Simulation summary

Crystal	Space group	Functional	Remark	net spin moment [μB/atom]
orthorhombic PrRhS3	No. 63	r2SCAN	4f moments left out	0.00
orthorhombic Ba2FeS4	No. 62	HSE06+D3	-	0.00
tetragonal ordered LiIn2Ga0.5Al0.5Sb2Te2	No. 111	r2SCAN+rVV10	-	0.00
Co3Ni2BeGe3	P3m1	r2SCAN	-	0.00
V8Si9As7	P4mm	r2SCAN	-	0.00
cubic Cs2PbW3O12	No. 212	r2SCAN	-	0.00
hexagonal Zr3Ti2Si3	No. 193	r2SCAN	-	0.00
tetragonal ScAg3Hg2	No. 123	r2SCAN	the magnetic order is undecided	0.00
orthorhombic BaLa2Sn2Se	No. 59	r2SCAN+rVV10	-	0.00
rhombohedral Bi12RuO20	No. 146	r2SCAN	-	0.00
triclinic RbGa3F8	No. 2	r2SCAN+rVV10	-	0.00
Ag2CdSnSeS3	Cm	r2SCAN+rVV10	-	0.00
Mn8Ga2Al7Sn	P4/nmm	r2SCAN	-	0.00
monoclinic ordered Hg1.5Cd0.5In1.5Ga1.5Sn2P7	No. 5	r2SCAN+rVV10	-	0.00
monoclinic Pd11Ag24Te	No. 8	r2SCAN	-	0.00
cubic LaAg3Al4O12	No. 204	r2SCAN	-	0.00